DFT results

Compound & Symmetry & Case & Method & Remark & Result \\
\hline
Mg$_{2}$CdHg$_{4}$S$_{7}$ & R3m & - & PET-OMat-S+D3(BJ) (machine-learned potential) & - & bulk modulus K 56 GPa \\
BaSrCuAs$_{2}$ & Cmc2$_{1}$ & [001]–[010] shear strain: +3% & PBEsol & without LO-TO splitting & highest optical phonon frequency at Γ 207 cm-1 \\
La$_{3}$Tl$_{3}$Se$_{2}$STe$_{3}$ & Cm & - & sX-LDA & - & calculated E$_{g}$ (direct) 1.802 eV \\
Bi$_{3}$GaSe$_{6}$ & R3m & at the lattice parameters of Bi$_{3}$InSe$_{6}$ & DD-r²SCANH+SOC & doubtful: the k-points may have missed a band edge, or a crossing of bands & calculated energy band gap 0.43 eV \\
TaNb$_{2}$Au$_{6}$Al$_{3}$ & Cmmm & - & HSE06 & - & calculated energy band gap 0.00 eV \\
Cd3Zn2Se3STe & Cm & - & HSE06 & - & calculated energy band gap 1.31 eV \\
Sn$_{3}$Se$_{4}$Te$_{2}$ & P$\bar{3}$m1 & - & rVV10 & - & C$_{33}$ 19.50 GPa; C$_{44}$ 8.45 GPa; Poisson's ratio from the Hill-averaged bulk and shear moduli 0.323 \\
D022 TaNi$_{3}$ & I4/mmm & - & HSE06 & - & calculated energy band gap 0.00 eV \\
ordered In$_{0.5}$Ga$_{0.5}$P$_{0.5}$As$_{0.5}$ & Pmm2 & uniaxially strained by -2.4% along [001] & LDA & - & mean atomic volume 23.3 A^3/atom \\
Sc$_{2}$Se$_{3}$ & R$\bar{3}$m & - & LDA & - & ε(0) 19.6 \\
In$_{4}$NSb$_{2}$As & Cm & - & MACE-MPA-0 (machine-learned potential) & - & isotropic aggregate V$_{S}$ 1.808 km/s; Debye temperature Θ$_{D}$ from the average sound velocity 198.3 K \\
Cs$_{2}$NaGaF$_{6}$ & Fm$\bar{3}$m & - & vdW-DF-cx & - & calculated energy band gap 6.03 eV \\